{"formula": "SnLiCsBr₅Cl", "sg": "P1", "xc": "DFT-PBEsol", "formation energy [eV per atom]": -1.31}
{"formula": "BeCd3Te4", "sg": "I-42m", "xc": "PET-OMat-S (machine-learned potential)", "volume [Å³ per atom]": 32.3}
{"formula": "BaSrAsI", "sg": "R3m", "case": "+1.6% biaxial strain in the (11-20) plane", "xc": "DFT-HSE06", "calculated band gap [eV]": 2.07}
{"formula": "TiP₂S₆", "sg": "R3", "xc": "PET-OMAD-S+D3(BJ) (machine-learned potential)", "bulk modulus [GPa]": 25}